First-principles data

formula; system; functional; clamped-ion elastic constant C33 [GPa]
Hf0.5Zr0.5O2:(Al,P) in the polar Pca2₁ phase, on 6.25% and 6.25% of cation sites respectively; stress-free, one Hf14Zr14Al2P2O64 SQS, monodomain, 1 = long axis, 3 = polarization direction with fluorite as the nonpolar reference; r2SCAN+rVV10; 429